Calculations on Fe_Ga–Be_i in hexagonal gallium nitride (charge +1, spin 2, about Cs symmetry, nucleus: Ga with 4 N at 1.94 to 1.95 Å, 2.9 Å from the atom with the most spin) with r²SCAN on HSE06 geometries yield a nuclear quadrupole coupling constant (NQCC) of gallium-69 of -4.98 MHz and an atomic spin population (Voronoi partitioning) of 0.010 electrons. Calculations on Li_Ga–Li_Ga in β-gallium oxide (space group C2/m) (charge -1, spin 1/2, on the Ga site with 4 O at a mean 1.84 Å and the Ga site with 4 O at a mean 1.84 Å, about C2 symmetry, nucleus: Ga with 6 O at 1.94 to 2.10 Å, 1.94 Å from the atom with the most spin, mean of 2 alike) with PBEsol on HSE06 geometries yield a nuclear quadrupole coupling constant (NQCC) of gallium-69 of 13.6 MHz and an atomic spin population (Voronoi partitioning) of -0.002 electrons.